Ca2Pd6Sb (C2/m) by rev-vdW-DF2 (remark: doubtful: it includes the strain energy of another functional's geometry) -> formation enthalpy -0.51 eV/atom
SbSeS (Cm) by r2SCAN+D3(BJ) -> formation enthalpy -0.28 eV/atom
Au8Ag (I4/mmm) by MS0 (remark: doubtful: it includes the strain energy of another functional's geometry) -> formation enthalpy -0.01 eV/atom
Ba2SrCaTe4 (P2/m) by TPSS -> formation enthalpy -1.84 eV/atom
Hf3NiGe2 (Pnma) by r2SCAN+rVV10 -> formation enthalpy -0.73 eV/atom
Ir8Te9S3 (P1) by PET-OMAD-S+D3(BJ) (machine-learned potential) -> formation enthalpy -0.15 eV/atom
Co2NiPd2Si10 (Immm) by r2SCAN -> formation enthalpy -0.31 eV/atom
Cs2Ni3S4 (Fmmm) by LDA (remark: doubtful: it includes the strain energy of another functional's geometry) -> formation enthalpy -0.89 eV/atom
Sc3AuGa2 (P4/mmm) by SOGGA -> formation enthalpy -0.70 eV/atom
YRu2BP (Cmcm) by PBEsol -> formation enthalpy -0.75 eV/atom
TaPt2 (I4/mmm) by rMS-RPBEl (remark: doubtful: it includes the strain energy of another functional's geometry) -> formation enthalpy -0.77 eV/atom
BiSF (P63mc) by N12 (remark: doubtful: it includes the strain energy of another functional's geometry) -> formation enthalpy -1.28 eV/atom
Fe2CoNi3 (Cmmm) by r2SCAN+rVV10 (remark: doubtful: it includes the strain energy of another functional's geometry) -> formation enthalpy -0.11 eV/atom
PdAu4 (I4/m) by PET-OMAD-S (machine-learned potential) -> formation enthalpy -0.07 eV/atom
Ti2V2GaS8 (Imm2) by HSE06 (remark: doubtful: it includes the strain energy of another functional's geometry) -> formation enthalpy -1.37 eV/atom
ZrNi3Zn2 (P-3m1) by PBEsol -> formation enthalpy -0.34 eV/atom